Calculated properties

Q: What does PBEsol give for ThZrTiO6 [Cm] (-1.6% uniaxial strain along [100])?
A: The calculated direct band gap is 3.373 eV.

Q: What does LDA give for Hg3BeS4 [P-43m]?
A: The calculated direct band gap is 0.604 eV.